According to BEEF-vdW, Ag1 Au1 La4 Ni8 Sb6 [No. 121] has a DOS within ~0.4 eV of EF of 0.581 states/eV per atom.
At the MS1 level, As3 K1 Zn4 [No. 123] shows an E_f of -0.28 eV per atom.